DFT results

We ran PET-MAD-S 1.6 (machine-learned potential) on Y3Ga2N5 in C2/m and found that its lowest zone-center optical phonon frequency (negative if imaginary) is -252.1 cm-1.
We ran revPBE on Ru5Co3Ni2 in Cmmm (remark: doubtful: it includes the strain energy of another functional's geometry) and found that its heat of formation is 0.18 eV atom⁻¹.